At the MACE-MPA-0+D3(BJ) (machine-learned potential) level, the neutral oxygen vacancy (site 1 of 2) in silica (SiO2) in Pna21 (in the oxygen-rich limit, using a cell of 24 atoms) shows a formation enthalpy of 5.60 eV. According to SevenNet-l3i5 (machine-learned potential), a neutral Ti interstitial in Ba2TiTaO6 in P4/mmm (30-atom cell, from the pure elements) has a formation enthalpy of 5.11 eV. At the DFT-PBE level, the neutral oxygen vacancy (site 4 of 4) in GeO8Si3 in C2 (relative to the pure elements, supercell of 24 atoms) shows a formation enthalpy of 5.02 eV. At the DFT-PBE level, a neutral Fe-on-As antisite in FeAs2 in Pnnm (24-atom cell, As-rich) shows a formation enthalpy of 3.26 eV. At the DFT-PBEsol level, a neutral Cl vacancy (6-fold site) in Suzuki-type Li6MgCl8 in Fm-3m (30-atom cell, from the pure elements) shows a formation enthalpy of 4.63 eV. According to DFT-r2SCAN, the neutral niobium vacancy (6-fold site) in CN3Nb3SiZr2 in Cm (relative to the pure elements, supercell of 30 atoms) has a formation enthalpy of 1.73 eV. At the MACE-MPA-0 (machine-learned potential) level, the neutral gallium vacancy in GaN2Sc in Pmmn (relative to the pure elements, supercell of 32 atoms) shows a formation enthalpy of 3.12 eV. At the DFT-PBE level, a neutral arsenic-on-gallium antisite defect in CuPt-ordered As2GaIn in R3m (relative to the pure elements, supercell of 28 atoms) shows a formation enthalpy of 1.61 eV. According to DFT-PBE, the neutral arsenic vacancy in rocksalt lanthanum arsenide in Fm-3m (in the lanthanum-rich limit, using a cell of 32 atoms) has a formation enthalpy of 0.02 eV. At the TPSS level, a neutral copper interstitial in Cd2MgS4Zn in Pm (relative to the pure elements, supercell of 32 atoms) (remark: doubtful: it includes the strain energy of another functional's geometry) shows a formation enthalpy of 2.59 eV. At the MACE-MPA-0 (machine-learned potential) level, the neutral lead vacancy (site 1 of 2) in C2PbSi in P3m1 (relative to the pure elements, supercell of 32 atoms) shows a formation enthalpy of -5.50 eV. At the SevenNet-l3i5 (machine-learned potential) level, a neutral cobalt-on-aluminum antisite defect (next to 8 Al and 6 Co) in Al9Co7 in Pm-3m (in the cobalt-rich limit, using a cell of 32 atoms) shows a formation enthalpy of -2.55 eV. At the DFT-PBE level, a neutral hydrogen interstitial in wurtzite germanium carbide in P63mc (in the germanium-rich limit, using a cell of 48 atoms) shows a formation enthalpy of 2.86 eV. At the PET-MAD-S 1.6 (machine-learned potential) level, the neutral sulfur vacancy in I2SSb2Se in Pmn21 (relative to the pure elements, supercell of 24 atoms) (remark: doubtful: it includes the strain energy of another functional's geometry) shows a formation enthalpy of 1.41 eV. According to DFT-PBEsol, a neutral Ge-on-Te antisite in α-GeTe in R3m (32-atom cell, Ge-rich) (remark: doubtful: it includes the strain energy of another functional's geometry) has a formation enthalpy of 1.49 eV. At the rVV10 level, a neutral Ti vacancy in LiTi2S4 in Fd-3m (28-atom cell, from the pure elements) (remark: doubtful: it includes the strain energy of another functional's geometry) shows a formation enthalpy of 3.98 eV.